First-principles data

Crystal	Space group	Theory	Remark	E − E(P63/mmc, form 1) [meV per atom]
N1 Nb1	P6_3mc, no. 186	MS2	doubtful: it includes the strain energy of another functional's geometry	246.2